DFT results

- trigonal BrClSr2Te in P3m1: r2SCAN+rVV10 energy of mixing ΔE_mix (reference states: Sr2TeBr2 and Sr2TeCl2, both in space group P-3m1) 5.961 meV atom⁻¹